Task: estimate the r2SCAN+D4 result for orthorhombic silicon(IV) sulfide.
Answer: hole effective mass (harmonic mean over directions) 1.599 m_0